Computed values

With DD-PBE0 on HSE06 geometries, we obtain for C replacing Al in w-AlN (charge 0, spin 1/2, about Cs symmetry, nucleus: N with 1 C at 1.48 Å and 3 Al at 1.94 to 2.03 Å, 1.48 Å from the atom with the most spin) an isotropic ¹⁴N hyperfine coupling a of -3.54 MHz, an axial ¹⁴N hyperfine coupling b (A∥ = a + 2b) of 1.91 MHz, a quadrupole coupling eQVzz/h of ¹⁴N of 3.24 MHz and a net spin on the atom (in its Voronoi cell) of 0.030 electrons.